First-principles data

r2SCAN meta-GGA run on L12 Fe₃Ge, Be_Ge, 1 out of 8 finished: density of states within about 0.4 eV of the Fermi level = 0.478 states/eV per atom, spin polarisation near the Fermi level = -2.08 %, net spin moment of the cell = 60.44 μB, largest spin moment on one atom = 2.678 μB
r2SCAN meta-GGA run on SnZn₂Se₂S₂ (P2) finished: volume = 23.9 Å³ per atom
DFT (PBEsol) run on Al₃ZnSc₂(101̄0) (P6₃/mmc), 4.6 Å slab (remark: doubtful) finished: density of states within about 0.2 eV of the Fermi level = 0.981 states/eV per atom
DFT (PBEsol) run on Y2PdCuAl4 (Amm2), (010) surface, 4.2 Å film finished: density of states within about 0.2 eV of the Fermi level = 0.762 states/eV per atom
OFR2 run on Y2ZrRh3 (P-3m1), Sr substituting for Y, 1 in 12 finished: density of states within about 0.4 eV of the Fermi level = 0.585 states/eV per atom
r2SCAN meta-GGA run on MoZr₂N₃(100) (C2/m), 5.7 Å slab finished: density of states within about 0.2 eV of the Fermi level = 0.298 states/eV per atom
DFT (PBEsol) run on AlMnTlF₆ (P312), Heᵢ⁰, supercell size: 27 atoms, reference: pure elements finished: defect formation energy = 0.11 eV
r2SCAN meta-GGA run on Ag₆Pt₅, thin film exposing the (100) face, ~9 Å thick ({211} of the parent cubic lattice), outermost Pt replaced by Pd finished: density of states within about 0.2 eV of the Fermi level = 0.484 states/eV per atom
DFT (PBEsol) run on ZrPtSi (P31m) finished: lattice constant a = 6.554 Å, lattice constant c = 3.900 Å
vdW-DF3-opt1 run on ordered Cd₀.₂₅Zn₀.₇₅S₀.₅Te₀.₅ (P3m1), Se_Te (site 1 of 2), 1 out of 8 (remark: doubtful: it includes the strain energy of another functional's geometry) finished: substitution energy = -0.59 eV
HSE06@PBE run on Al₂Ge₂O₇(001) (C2/c), 9.1 Å slab finished: ionization potential = 9.25 eV
HISS run on delta′-Ti₂N(101) (I4₁/amd), 11.2 Å slab finished: calculated band gap = 0.00 eV
r2SCAN meta-GGA run on WTi₃Si₄ (Pmmm) finished: density of states within about 0.4 eV of the Fermi level = 0.532 states/eV per atom
HSE06+D3(BJ) run on Pt₂SnTaSe₈ (Pm), Ta_Pt⁰ (site 1 of 2), supercell size: 24 atoms, reference: pure elements (remark: doubtful: it includes the strain energy of another functional's geometry) finished: defect formation energy = -1.17 eV
rMS-RPBEl run on NbHf₂CN₂(110) (I4mm), 6.7 Å slab (remark: doubtful: it includes the strain energy of another functional's geometry) finished: surface energy = 1.40 J/m²
OFR2 run on RuY₂Ca (P4/mmm) finished: calculated band gap = 0.00 eV
r2SCAN meta-GGA run on NiK₃O₂ (P4₂/mnm), V_K⁰ (12-fold site), supercell of 24 atoms finished: mean outward shift of the defect site's first shell of neighbours = 0.041 Å, largest shift of a host atom = 0.199 Å
EAM (force field) run on Co₅Mo(101̄0) (P6̄2m), 7.5 Å slab finished: surface energy = 2.06 J/m²
DFT (PBEsol) run on Nb3S4 (P63/m), Br substituting for S (6-fold site), 12.5% Br finished: density of states within about 0.4 eV of the Fermi level = 0.389 states/eV per atom
r²SCAN+D3(BJ) run on Si2CGe (Fmm2), (110) surface, 13.0 Å film finished: calculated smallest direct gap = 0.460 eV
r²SCAN+rVV10 run on CoLa₂Ba (P3̄m1) finished: volume = 35.9 Å³ per atom
HSE06 hybrid DFT run on K₂B₂ZrO₆ (R3̄m), Cs_K, 1 out of 8 finished: calculated widest gap near the Fermi level = 5.322 eV, calculated gap between filled and empty levels = 5.322 eV
EV93 run on ordered CdS₀.₆Se₀.₄ (Imm2), Oᵢ⁰, supercell of 30 atoms finished: calculated widest gap near the Fermi level = 1.219 eV, calculated gap between filled and empty levels = 1.219 eV
BEEF-vdW run on TiRhGe, (11-20) film, about 9 Å thick (on the ordered crystal's own axes), with Ir for the outermost Rh finished: density of states within about 0.2 eV of the Fermi level = 0.801 states/eV per atom
r²SCAN+SOC run on Sn₆V₆Y (P6/mmm), In_Sn (6-fold site), 16.7% In substitution finished: density of states within about 0.4 eV of the Fermi level = 0.634 states/eV per atom
r2SCAN meta-GGA run on Ir5Al6 (Immm), (001) surface, 12.7 Å film finished: mean distance to the nearest neighbour = 2.527 Å, distance between the film's outermost nuclei = 10.79 Å, shortest distance between two atoms = 2.473 Å
DFT (PBEsol) run on AuGeAs₂ (I4̄2d), V_Au⁰, supercell of 32 atoms finished: density of states within about 0.4 eV of the Fermi level = 0.452 states/eV per atom
r²SCAN+rVV10 run on cubic Laves phase Ir₂La finished: energy of formation = -0.77 eV per atom
r2SCAN meta-GGA run on Ir2BiO6 (P-31m), (11-20) surface, 7.9 Å film (remark: not the ground state) finished: net moment = 0.20 μB per atom
MACE-MPA-0 (machine-learned potential) run on AuPdSb₂(101̄0) (P3̄m1), 7.4 Å slab finished: surface energy = 0.41 J/m²
r2SCAN meta-GGA run on Na₃H₂I (Immm) finished: hole mass (harmonic mean over directions) = 1.389 m_e
r²SCAN+rVV10 run on orthorhombic BeSiN₂, Co_Si, 1 out of 8 (remark: doubtful: the cell isn't fully relaxed) finished: substitution energy = 6.21 eV